Computed values

MoSe₂, two-dimensional (2D) nanosheet / PET-MAD-S 1.6 (machine-learned potential) / mean in-plane stiffness (2D Young's modulus): 97.97 N/m
GaSe, two-dimensional (2D) nanosheet / r2SCAN+SOC / mean in-plane stiffness (2D Young's modulus): 77.29 N/m
BN, two-dimensional (2D) nanosheet / PET-MAD-S 1.6+D3(BJ) (machine-learned potential) / mean in-plane stiffness (2D Young's modulus): 247.7 N/m
Pb2SSe, sheet / DFT-PBE / mean in-plane stiffness (2D Young's modulus): 33.07 N/m
In₂SeS, two-dimensional (2D) nanosheet / PET-OMat-S+D3(BJ) (machine-learned potential) / mean in-plane stiffness (2D Young's modulus): 47.17 N/m
AlBAs₂, two-dimensional (2D) nanosheet / DFT-PBEsol / mean in-plane stiffness (2D Young's modulus): 72.61 N/m
WS₂, two-dimensional (2D) nanosheet / DFT-PBE / mean in-plane stiffness (2D Young's modulus): 139.0 N/m
GeSe, two-dimensional (2D) nanosheet / MACE-MPA-0 (machine-learned potential) (remark: doubtful: it relaxed to a cell whose proportions differ from the given one's by over 8%) / mean in-plane stiffness (2D Young's modulus): 24.01 N/m
W₂Se₃S, two-dimensional (2D) nanosheet / DFT-r2SCAN / mean in-plane stiffness (2D Young's modulus): 129.7 N/m
GaTe, sheet / DFT-PBEsol / mean in-plane stiffness (2D Young's modulus): 55.60 N/m
InS, two-dimensional (2D) nanosheet / DFT-PBE / mean in-plane stiffness (2D Young's modulus): 53.89 N/m
Sn₂SSe, two-dimensional (2D) nanosheet / DFT-PBEsol / mean in-plane stiffness (2D Young's modulus): 36.99 N/m / hole effective mass m_h* harmonically averaged over directions: 0.175 m_e
Ga₂SeS, two-dimensional (2D) nanosheet / DFT-PBEsol / mean in-plane stiffness (2D Young's modulus): 77.15 N/m
WTe2, sheet / PET-OMAD-S (machine-learned potential) / mean in-plane stiffness (2D Young's modulus): 89.77 N/m
VS₂, two-dimensional (2D) nanosheet / PET-OMat-S (machine-learned potential) / mean in-plane stiffness (2D Young's modulus): 85.46 N/m
MoO₂, two-dimensional (2D) nanosheet / r2SCAN+SOC / mean in-plane stiffness (2D Young's modulus): 219.5 N/m
SnSe₂, two-dimensional (2D) nanosheet / MACE-MPA-0 (machine-learned potential) / mean in-plane stiffness (2D Young's modulus): 49.51 N/m
LiSbBr4, sheet / DFT-PBEsol / mean in-plane stiffness (2D Young's modulus): 19.21 N/m
AlS, two-dimensional (2D) nanosheet / PET-OMat-S (machine-learned potential) / mean in-plane stiffness (2D Young's modulus): 35.49 N/m
ZrSe₂, two-dimensional (2D) nanosheet / DFT-r2SCAN / mean in-plane stiffness (2D Young's modulus): 68.01 N/m
GaS, two-dimensional (2D) nanosheet / PET-OMat-S (machine-learned potential) / mean in-plane stiffness (2D Young's modulus): 75.11 N/m
PbSe, two-dimensional (2D) nanosheet / DFT-PBEsol / mean in-plane stiffness (2D Young's modulus): 53.28 N/m
TiS3, sheet / DFT-PBE / mean in-plane stiffness (2D Young's modulus): 86.33 N/m
PtTe2, sheet / DFT-r2SCAN / mean in-plane stiffness (2D Young's modulus): 69.13 N/m
TlGeTe, sheet / DFT-PBE / mean in-plane stiffness (2D Young's modulus): 60.70 N/m
Al₂TeSe, two-dimensional (2D) nanosheet / PBE+D3(BJ) / mean in-plane stiffness (2D Young's modulus): 63.11 N/m
GeSSe, two-dimensional (2D) nanosheet / DFT-PBE / mean in-plane stiffness (2D Young's modulus): 72.27 N/m
WMoSe4, sheet / DFT-PBEsol / mean in-plane stiffness (2D Young's modulus): 119.6 N/m
InTe, sheet / PET-MAD-S 1.6 (machine-learned potential) / mean in-plane stiffness (2D Young's modulus): 41.28 N/m
InGaSe₂, two-dimensional (2D) nanosheet / DFT-r2SCAN / mean in-plane stiffness (2D Young's modulus): 62.41 N/m
InCl, two-dimensional (2D) nanosheet / revPBE / mean in-plane stiffness (2D Young's modulus): 9.65 N/m
MoTe2, sheet / PW91 / mean in-plane stiffness (2D Young's modulus): 78.25 N/m